r²SCAN+rVV10 predicts that a neutral Te vacancy in Ag3Hg2In3Te8 (P-4) has a change of the net moment by a vacancy of 0.00 μB. r²SCAN+rVV10 predicts that TiCoGa5 (P4/mmm, No. 123) has a magnetic moment of 0.0 μB/atom.